Computed values

At the DFT (r2SCAN) level, La3Ru3Al [Cmcm, orthorhombic] shows a field gradient Vzz (Al) of 4.23 ×10²¹ V/m², a field gradient's asymmetry (Al) of 0.51, a quadrupole coupling size (Al) of 15.0 MHz and a highest NQR line (Al) of 4.30 MHz.
According to r2SCAN+U, Cu3GeBr2F6 [C2/m] has a field gradient Vzz (Ge) of 1.51 ×10²¹ V/m², a field gradient's asymmetry (Ge) of 0.69, a quadrupole coupling size (Ge) of 7.15 MHz, a highest NQR line (Ge) of 1.14 MHz, a field gradient Vzz (Br) of 23.1 ×10²¹ V/m² and a field gradient's asymmetry (Br) of 0.15.
According to DFT (r2SCAN), YPd3Al9 [R32, rhombohedral] has a field gradient Vzz (Y) of 0.84 ×10²¹ V/m², a field gradient's asymmetry (Y) of 0.00, a field gradient Vzz (Pd) of 0.82 ×10²¹ V/m², a field gradient's asymmetry (Pd) of 0.44, a quadrupole coupling size (Pd) of 13.2 MHz and a highest NQR line (Pd) of 3.81 MHz.
At the DFT (r2SCAN) level, TbCo12B6 [R-3m] shows a field gradient Vzz (B) of 0.72 ×10²¹ V/m², a field gradient's asymmetry (B) of 0.66, a quadrupole coupling size (B) of 0.708 MHz and a highest NQR line (B) of 0.379 MHz.
At the DFT (r2SCAN) level, Co3Al3Si4 [Im-3m] shows a field gradient Vzz (Co) of 0.58 ×10²¹ V/m², a field gradient's asymmetry (Co) of 0.00, a quadrupole coupling size (Co) of 5.88 MHz, a highest NQR line (Co) of 1.26 MHz, a field gradient Vzz (Al) of -5.93 ×10²¹ V/m² and a field gradient's asymmetry (Al) of 0.00.
According to r2SCAN+rVV10, C16H18NO3P [P-1] has a field gradient Vzz (P) of -5.67 ×10²¹ V/m², a field gradient's asymmetry (P) of 0.61, a field gradient Vzz (N) of -9.36 ×10²¹ V/m², a field gradient's asymmetry (N) of 0.31, a quadrupole coupling size (N) of 4.63 MHz and a highest NQR line (N) of 3.83 MHz.
According to r2SCAN+rVV10, AgCrP2Se6 [C2, monoclinic] has a field gradient Vzz (P) of -0.117 ×10²¹ V/m² and a field gradient's asymmetry (P) of 0.98.
At the r2SCAN+U level, Cs2Rb4ZnFeO5 [Cm, monoclinic] shows a field gradient Vzz (Zn) of 20.2 ×10²¹ V/m², a field gradient's asymmetry (Zn) of 0.27, a quadrupole coupling size (Zn) of 59.4 MHz, a highest NQR line (Zn) of 17.6 MHz, a field gradient Vzz (Fe) of 6.63 ×10²¹ V/m² and a field gradient's asymmetry (Fe) of 0.69.
At the DFT (r2SCAN) level, HfCuAl [Imma, orthorhombic] shows a field gradient Vzz (Hf) of -1.92 ×10²¹ V/m², a field gradient's asymmetry (Hf) of 0.35, a quadrupole coupling size (Hf) of 157 MHz, a highest NQR line (Hf) of 33.1 MHz, a field gradient Vzz (Cu) of 2.53 ×10²¹ V/m² and a field gradient's asymmetry (Cu) of 0.83.
According to DFT (r2SCAN), Cr3N2 [R-3c, rhombohedral] has a field gradient Vzz (Cr) of 2.20 ×10²¹ V/m², a field gradient's asymmetry (Cr) of 0.84, a quadrupole coupling size (Cr) of 7.97 MHz, a highest NQR line (Cr) of 4.43 MHz, a field gradient Vzz (N) of -0.58 ×10²¹ V/m² and a field gradient's asymmetry (N) of 0.14.
According to r2SCAN+rVV10, Cs3Pb2PaTe6 [C2/m, monoclinic] has a field gradient Vzz (Pb) of -3.98 ×10²¹ V/m², a field gradient's asymmetry (Pb) of 0.37, a field gradient Vzz (Pa) of 6.68 ×10²¹ V/m² and a field gradient's asymmetry (Pa) of 0.33.
According to DFT (r2SCAN), Cu2NiSbS4 [I-42m] has a field gradient Vzz (S) of 12.8 ×10²¹ V/m², a field gradient's asymmetry (S) of 0.14, a quadrupole coupling size (S) of 21.4 MHz and a highest NQR line (S) of 10.7 MHz.
According to r2SCAN+rVV10, Ba6N2Te3 [R-3c, rhombohedral] has a field gradient Vzz (Ba) of 9.93 ×10²¹ V/m², a field gradient's asymmetry (Ba) of 0.71, a quadrupole coupling size (Ba) of 56.7 MHz, a highest NQR line (Ba) of 30.6 MHz, a field gradient Vzz (Te) of -4.41 ×10²¹ V/m² and a field gradient's asymmetry (Te) of 0.44.
According to DFT (r2SCAN), LiAc4RhO8 [Cmmm] has a field gradient Vzz (Li) of 0.40 ×10²¹ V/m², a field gradient's asymmetry (Li) of 0.01, a quadrupole coupling size (Li) of 0.386 MHz, a highest NQR line (Li) of 0.193 MHz, a field gradient Vzz (Rh) of 14.8 ×10²¹ V/m² and a field gradient's asymmetry (Rh) of 0.07.
At the DFT (r2SCAN) level, Sc4GeCAs [I4mm] shows a field gradient Vzz (Ge) of -5.32 ×10²¹ V/m², a field gradient's asymmetry (Ge) of 0.00, a quadrupole coupling size (Ge) of 25.2 MHz, a highest NQR line (Ge) of 4.20 MHz, a field gradient Vzz (C) of 0.86 ×10²¹ V/m² and a field gradient's asymmetry (C) of 0.00.
At the r2SCAN+U level, rhodonite (CaMn4Si5O15) shows a field gradient Vzz (Ca) of -3.49 ×10²¹ V/m², a field gradient's asymmetry (Ca) of 0.50, a quadrupole coupling size (Ca) of 3.44 MHz and a highest NQR line (Ca) of 0.718 MHz.
According to r2SCAN+U, RbPu(CO3)2 [C2/c, monoclinic] has a field gradient Vzz (Rb) of 1.62 ×10²¹ V/m², a field gradient's asymmetry (Rb) of 0.44, a quadrupole coupling size (Rb) of 5.23 MHz, a highest NQR line (Rb) of 2.70 MHz, a field gradient Vzz (C) of 2.85 ×10²¹ V/m² and a field gradient's asymmetry (C) of 0.20.
At the r2SCAN+rVV10 level, InSn2Te3 [Immm] shows a field gradient Vzz (In) of -0.72 ×10²¹ V/m², a field gradient's asymmetry (In) of 0.22, a quadrupole coupling size (In) of 13.3 MHz, a highest NQR line (In) of 2.22 MHz, a field gradient Vzz (Sn) of 0.49 ×10²¹ V/m² and a field gradient's asymmetry (Sn) of 0.12.
According to DFT (r2SCAN), Mo3SnN [Pm-3m, cubic] has a field gradient Vzz (Mo) of -15.5 ×10²¹ V/m², a field gradient's asymmetry (Mo) of 0.00, a quadrupole coupling size (Mo) of 8.25 MHz, a highest NQR line (Mo) of 2.48 MHz, a field gradient Vzz (Sn) of 0.00 ×10²¹ V/m² and a field gradient Vzz (N) of 0.00 ×10²¹ V/m².
At the DFT (r2SCAN) level, Sr3Pd4Al4 [Immm, orthorhombic] shows a field gradient Vzz (Al) of 1.09 ×10²¹ V/m², a field gradient's asymmetry (Al) of 0.69, a quadrupole coupling size (Al) of 3.86 MHz and a highest NQR line (Al) of 1.08 MHz.
According to DFT (r2SCAN), Sc6Zn2CN [Fm-3m, cubic] has a field gradient Vzz (Sc) of -8.84 ×10²¹ V/m², a field gradient's asymmetry (Sc) of 0.00, a quadrupole coupling size (Sc) of 47.0 MHz, a highest NQR line (Sc) of 10.1 MHz, a field gradient Vzz (Zn) of 0.00 ×10²¹ V/m² and a field gradient Vzz (C) of 0.00 ×10²¹ V/m².
According to DFT (r2SCAN), Mg2Ir3Zn [P63/mmc] has a field gradient Vzz (Mg) of -0.78 ×10²¹ V/m², a field gradient's asymmetry (Mg) of 0.00, a quadrupole coupling size (Mg) of 3.77 MHz, a highest NQR line (Mg) of 1.13 MHz, a field gradient Vzz (Zn) of -8.91 ×10²¹ V/m² and a field gradient's asymmetry (Zn) of 0.00.
At the r2SCAN+rVV10 level, Cs2Pu3Se6 [C2/m, monoclinic] shows a field gradient Vzz (Cs) of -10.7 ×10²¹ V/m², a field gradient's asymmetry (Cs) of 0.02, a quadrupole coupling size (Cs) of 0.886 MHz and a highest NQR line (Cs) of 0.190 MHz.
At the r2SCAN+rVV10 level, Ba2IrS [P2_1/m, monoclinic] shows a field gradient Vzz (S) of -1.27 ×10²¹ V/m², a field gradient's asymmetry (S) of 0.35, a quadrupole coupling size (S) of 2.13 MHz and a highest NQR line (S) of 1.09 MHz.
According to DFT (r2SCAN), Hf3Fe2Co [P4/mmm, tetragonal] has a field gradient Vzz (Fe) of 0.61 ×10²¹ V/m², a field gradient's asymmetry (Fe) of 0.30, a field gradient Vzz (Co) of 1.15 ×10²¹ V/m², a field gradient's asymmetry (Co) of 0.28, a quadrupole coupling size (Co) of 11.7 MHz and a highest NQR line (Co) of 2.49 MHz.
According to r2SCAN+U, Cu2Co(AsO4)2 [P-1, triclinic] has a field gradient Vzz (Cu) of 18.3 ×10²¹ V/m², a field gradient's asymmetry (Cu) of 0.89, a quadrupole coupling size (Cu) of 97.1 MHz, a highest NQR line (Cu) of 54.6 MHz, a field gradient Vzz (Co) of 7.64 ×10²¹ V/m² and a field gradient's asymmetry (Co) of 0.69.
According to r2SCAN+rVV10, ZrI2Br [Ama2, orthorhombic] has a field gradient Vzz (Zr) of -11.4 ×10²¹ V/m², a field gradient's asymmetry (Zr) of 0.02, a quadrupole coupling size (Zr) of 48.4 MHz, a highest NQR line (Zr) of 14.5 MHz, a field gradient Vzz (Br) of -10.7 ×10²¹ V/m² and a field gradient's asymmetry (Br) of 0.64.
According to DFT (r2SCAN), Hf3Ti2Al4 [C2/m, monoclinic] has a field gradient Vzz (Ti) of 2.65 ×10²¹ V/m², a field gradient's asymmetry (Ti) of 0.62, a quadrupole coupling size (Ti) of 15.8 MHz and a highest NQR line (Ti) of 3.25 MHz.
According to r2SCAN+U, Li2PbCuF8 [Cmmm, orthorhombic] has a field gradient Vzz (Cu) of 22.7 ×10²¹ V/m², a field gradient's asymmetry (Cu) of 0.20, a quadrupole coupling size (Cu) of 121 MHz and a highest NQR line (Cu) of 60.7 MHz.
According to DFT (r2SCAN), Co4GaGe3 [R3, rhombohedral] has a field gradient Vzz (Ga) of -5.34 ×10²¹ V/m², a field gradient's asymmetry (Ga) of 0.00, a quadrupole coupling size (Ga) of 22.1 MHz, a highest NQR line (Ga) of 11.0 MHz, a field gradient Vzz (Ge) of -7.66 ×10²¹ V/m² and a field gradient's asymmetry (Ge) of 0.14.
According to DFT (r2SCAN), Zr3Ti2Sn3 [P63/mcm] has a field gradient Vzz (Zr) of -3.57 ×10²¹ V/m², a field gradient's asymmetry (Zr) of 0.83, a quadrupole coupling size (Zr) of 15.2 MHz, a highest NQR line (Zr) of 4.13 MHz, a field gradient Vzz (Ti) of -2.57 ×10²¹ V/m² and a field gradient's asymmetry (Ti) of 0.00.
According to DFT (r2SCAN), TaGa [Cmcm, orthorhombic] has a field gradient Vzz (Ta) of 5.55 ×10²¹ V/m², a field gradient's asymmetry (Ta) of 0.29, a quadrupole coupling size (Ta) of 425 MHz, a highest NQR line (Ta) of 90.4 MHz, a field gradient Vzz (Ga) of 0.39 ×10²¹ V/m² and a field gradient's asymmetry (Ga) of 0.84.